Compound & Symmetry & Case & Functional & Remark & Result \\
\hline
W2C & P-31m & Cr migration by the vacancy mechanism, on W's site, paired with a vacancy of W & RPBE on r²SCAN geometries & not checked against measurements; activation energies built on it missed their lab check & activation energy for migration in the [001] direction 2.50 eV; upper bound on the migration barrier for three-dimensional diffusion 2.54 eV; highest transition-state energy among the impurity hops, referenced to the ground-state impurity–vacancy complex 1.94 eV \\
diffusion of the Ir self-interstitial along the coincidence interface of IrAl(110) with O-terminated α-quartz SiO2(0001) & - & domain-matched at 10:6 surface unit cells, 0° twist, SiO$_2$ carrying strains of 1.4% and -0.6% & RPBE & the same calculation in r2SCAN missed its lab check; an idealized interface; metastable, as the host can rebuild around the defect & migration barrier E$_m$, [001] direction 1.33 eV; migration barrier E$_m$, [1-10] direction 1.04 eV; minimum migration barrier over directions, relative to the bulk value 0.47 eV; migration barrier in the easiest direction minus the bulk's, plus the segregation energy -4.99 eV \\
Ru2Al3 & I4/mmm & Rh migration by the vacancy mechanism, on Ru's site, paired with a vacancy of Ru & RPBE on r²SCAN geometries & not checked against measurements; an upper bound; activation energies built on it missed their lab check & migration energy in the (001) plane 2.99 eV; upper bound on the migration barrier for three-dimensional diffusion 6.24 eV; highest transition-state energy among the impurity hops, referenced to the ground-state impurity–vacancy complex 2.74 eV \\
TaB$_2$ & P6/mmm & Ge$_{i}$ migration & RPBE on r²SCAN geometries & not checked against measurements & migration energy in the (001) plane 2.77 eV; upper bound on the migration barrier for three-dimensional diffusion 3.74 eV; highest saddle-point energy along the Ge diffusion path relative to bulk Ge 12.26 eV; energy of the true interstitial relative to the lowest-energy configuration, in which it occupies a host site 3.24 eV; migration barrier for purely interstitial diffusion, without occupying a host lattice site 0.40 eV \\
MgO & - & Fe$_{i}$ migration, path: the lowest for long-range travel, charge 0 & GGA-PBEsol & not checked against measurements & migration barrier E$_m$ 0.10 eV \\
TaN & P-62m & Na diffusion by exchange with a vacancy, substitutional on the Ta site, paired with V_Ta & r²SCAN & not checked against measurements; activation energies built on it missed their lab check & migration energy in the (001) plane 4.00 eV; upper bound on the migration barrier for three-dimensional diffusion 4.45 eV; highest transition-state energy among the impurity hops, referenced to the ground-state impurity–vacancy complex 1.36 eV \\
diffusion of the pair of substitutional Mo and a vacancy on Ti sites along the (131) twin boundary in C54 TiSi2 & - & with a the shortest axis and c the longest & GGA-PBEsol & not checked against measurements; a path might leave an antisite behind; may depend on the cell's width; a lower path may exist & migration energy in the plane, orthogonal to [10-1] 4.97 eV; minimum migration barrier over directions, relative to the bulk value -0.55 eV; migration barrier in the easiest direction minus the bulk's, plus the segregation energy -1.60 eV \\
IrO2 & P42/mnm & Be migration by the interstitial mechanism & PBEsol on r²SCAN geometries & not checked against measurements & activation energy for migration in the [001] direction 0.93 eV; E$_m$ (3D) 2.27 eV; highest saddle-point energy along the Be diffusion path relative to bulk Be -0.60 eV \\
IrAl & Pm-3m & Mn migration by the vacancy mechanism, on Ir's site, paired with a vacancy of Ir & PBEsol on r²SCAN geometries & not checked against measurements; an upper bound; activation energies built on it missed their lab check & E$_m$ (3D) 4.63 eV; highest transition-state energy among the impurity hops, referenced to the ground-state impurity–vacancy complex 3.14 eV \\
diffusion of the pair of substitutional Cu and a vacancy on Si sites in bulk tetragonal WSi2 & - & - & r²SCAN & this method missed its lab check & migration activation energy 0.57 eV \\
cubic CaF$_2$ & - & Ca-vacancy-assisted migration of Ca-site Sn, path: the lowest for long-range travel, charge 0 & GGA-PBEsol & not checked against measurements & migration barrier E$_m$ 1.82 eV \\
MoC & P-6m2 & Cd$_{i}$ migration & PBEsol on r²SCAN geometries & not checked against measurements & migration energy in the (001) plane 1.87 eV; upper bound on the migration barrier for three-dimensional diffusion 3.91 eV; highest saddle-point energy along the Cd diffusion path relative to bulk Cd 13.76 eV; energy of the true interstitial relative to the lowest-energy configuration, in which it occupies a host site 1.76 eV; migration barrier for purely interstitial diffusion, without occupying a host lattice site 3.41 eV \\
anatase (TiO$_2$) & - & Au$_{i}$ migration, path: the lowest for long-range travel, charge +1 & GGA-PBEsol & not checked against measurements & migration barrier E$_m$ 1.06 eV; ΔV$_m$ (> 0 if the migration barrier rises under compression) 3.0 Å³; ∂E$_m$/∂ε$_{biax}$ in the (001) plane, tensile strain positive -81 meV/%; minimum strain derivative of the migration barrier over orientations, uniaxial stress along [100] (tensile strain positive) -157 meV/%; maximum strain derivative of the migration barrier over orientations, uniaxial stress along [100] (tensile strain positive) 90 meV/% \\
diffusion of the interstitial F in bulk fluorite CoSi2 & - & - & RPBE & not checked against measurements; some host atoms leave their sites in the lowest form & migration activation energy 1.36 eV \\
Os & P63/mmc & Ca migration by the vacancy mechanism, on Os's site, paired with a vacancy of Os & RPBE on r²SCAN geometries & not checked against measurements & migration energy in the (001) plane 2.84 eV; upper bound on the migration barrier for three-dimensional diffusion 3.00 eV; highest transition-state energy among the impurity hops, referenced to the ground-state impurity–vacancy complex 0.58 eV; solute–vacancy binding energy (positive = attractive) 0.84 eV \\